## PbAl2ZrO6 [R32], at 4.5 GPa
DFT (PBE) results
theoretical band gap: 2.01 eV

## LiBiO3 (lithium bismuthate) [R-3c]
PBE0@PBE results
theoretical band gap: 2.15 eV
lab value: LiBiO3 (Pccn): optical gap = 1.7 eV (diffuse reflectance)

## 2H-tungsten(IV) selenide
optB88-vdW results
theoretical band gap: 1.02 eV
lab value: band gap = 1.2 eV (n-type)

## RbLiNb2O6 [R32], on the lattice of KLiNb2O6
HSE06@PBE results
theoretical band gap: 3.72 eV